Formula	Space group	Case	Theory	Result
Mg₃Y₃Rh₂Zn (101̄0)	P6̄2m	19.2 Å thick	SOGGA	density of states within about 0.2 eV of the Fermi level 0.703 states/eV per atom
InAu₃Sn₃ (0001)	R3̄	11.9 Å thick	DFT (PBEsol)	density of states within about 0.2 eV of the Fermi level 0.461 states/eV per atom
CoPtZn₂ (110)	Fm3̄m	10.4 Å thick	HSE03	density of states within about 0.2 eV of the Fermi level 0.303 states/eV per atom; spin polarisation near the Fermi level -17.05 %; largest spin moment on one atom 1.958 μB
Co₃Ni₂ (101̄1)	R3̄m	4.2 Å thick	DFT-LDA	density of states within about 0.2 eV of the Fermi level 1.327 states/eV per atom; spin polarisation near the Fermi level -74.99 %; largest spin moment on one atom 1.818 μB